Simulation summary

According to r²SCAN, Hf2NaO7Ru [Cmcm, no. 63] has a largest site-resolved magnetic moment of 1.53 Bohr magnetons, a magnetic polarization J of 0.00 T and an energy gain of the FM state over the most stable alternative spin configuration of -17 meV per magnetic atom. According to r2SCAN+rVV10, a neutral V_Ge center in GeMg2Te4 [Pnma, no. 62] has a total magnetic moment change ΔM upon vacancy formation of 0.00 Bohr magnetons. According to r²SCAN, a neutral V_Fe center in CrFePt2 [P4/mmm, no. 123] (Fe-rich conditions) has a ΔE_f of 0.97 eV. At the r2SCAN+rVV10 level, PtSnTe [Pbca, no. 61] shows a formation energy per atom of -0.56 eV/atom. According to r²SCAN, AlB4Hf3 [P-6m2, no. 187] has a mean atomic volume of 12.4 A^3/atom. According to r2SCAN+rVV10, the (010) facet of N3SO2F (sulfuryl azide fluoride) [Cc, no. 9] has a surface energy γ of 0.11 J/m². At the HSE06 level, Rb2LuScO4 [Pmma] shows a calculated E_g of 5.09 eV. According to r²SCAN, Cu2GeO3 [Pma2] has a magnetization M of 0.00 Bohr magnetons per atom.